DFT results

[DFT (r2SCAN)] CrZrCN (11-20) (R3m), 6.3 Å film (remark: not the ground state): electronic density of states near the Fermi level (within about 0.2 eV) = 0.426 states/eV per atom, DOS spin polarization near EF = 20.69 %, maximum local spin moment = 2.082 Bohr magnetons
[DFT (r2SCAN)] ordered V₃W₀.₅Mo₀.₅ (P4/mmm), neutral vacancy on the vanadium sublattice (v_V) (site 2 of 3), 32-atom cell: electronic density of states near the Fermi level (within about 0.4 eV) = 1.309 states/eV per atom
[DFT (PBEsol)] Mg₅GaSn (P4/mmm), Zn replacing Ga (ZnGa), 1 in 8 (remark: doubtful): electronic density of states near the Fermi level (within about 0.4 eV) = 0.289 states/eV per atom
[DFT (r2SCAN)] Pd₂CuIn₄ (10-11) (R-3m), 7.3 Å film: vacuum work function = 4.13 eV